DFT results

S at the Σ9 (221)[1-10] symmetric tilt grain boundary in bcc Mo (substituting for Mo, 3.36 solute atoms per nm²) was studied in LAK + Landauer transport (remark: the same calculation in r2SCAN missed its lab check on pure metals' clean boundaries; may not be converged), where its increase in resistance-area product over the clean boundary equals 0.233 fΩ m², its specific resistance (resistance × area) equals 1.18 fΩ m², its average reflection probability R equals 57.5 % and its area-normalized Landauer conductance equals 0.4885 ×10¹⁵ S/m².
Ru_4 on single-layer WS2 (unreacted with the surface) was studied in DFT (PBEsol) (remark: the same calculation in r2SCAN+rVV10 missed its lab check), where its energy of the heaped or upright form less the flat-lying form equals -1.10 eV.
The titanium interstitial (Ti_i) in zinc-blende boron nitride (best-case growth conditions for incorporation, μ_Ti = -1.97 eV with the elemental standard state as zero) was studied in r2SCAN with HSE06 band edges (remark: a lower state may be missing; not converged with the cell's size; not checked against measurements), where its defect formation energy ΔHD,q (q = 0, EF = EV) equals 17.88 eV and its defect formation energy ΔHD,q (q = -1, EF = EV) equals 23.21 eV.
Within r2SCAN+rVV10, the reaction Si-CH3 + HCl → Si-Cl + CH4 of one molecule with one Si-CH3 bond in hydrogenated amorphous SiCN with 39 atomic percent hydrogen (simulated as Si36N22C28H54) (one bond chosen as representative, 1.86 Å long, coordination 2 N + 2 C at the attacked Si and 3 H + 1 Si at the leaving C, angles to the bond at that C 110°, 110°, 113°) (remark: this method missed its lab check on reaction energies; the glass is a bond-switching model) is found to have a ΔEr (free gas + empty glass → reacted glass + free gaseous byproduct, < 0 if favorable) of -1.30 eV.
Within ωB97M-V//ωB97X-D3(BJ), the gas-phase dissociative electron attachment e⁻ + RuCpMe(CO) → RuCpMe⁻ + CO (remark: not checked against measurements; far from the other functionals; a ground state's spin is unsure) is found to have a minimum energy thermochemically required for the reaction at 0 K of 1.37 eV.
The magnesium–silicon complex (Mg_Hf–Si_Hf) in ferroelectric orthorhombic hafnium oxide (ground-state configuration in each charge state) was studied in hybrid DFT (HSE06) (remark: the supercell may bias an open shell's anisotropy; not checked against measurements), where its ∂E^f/∂ε_biax, (001) plane, tensile ε > 0, q = -3, EF = VBM equals -131 meV/% and its strain coefficient of the formation energy for uniaxial stress along [100], tension positive, charge state q = -3, EF = VBM equals 16 meV/%.
Ti(N(CH3)2)3(NH2)Cp adsorbed on N/Ti-terminated TiN(100) was studied in r2SCAN+rVV10//rev-vdW-DF2 (remark: the same calculation in rev-vdW-DF2 missed its lab check; some starts fell apart, so it may be short-lived), where its energy of formation from Ti(s), CH4(g), NH3(g) and H2(g) equals 8.47 eV.
the gas-phase reaction SnH3(vinyl) → SnH2 + C2H4 was studied in r2SCAN-D4//PBE0-D3(BJ) (remark: not checked against measurements), where its reaction enthalpy change, ΔH_rxn (298 K) equals 65.2 kJ mol⁻¹.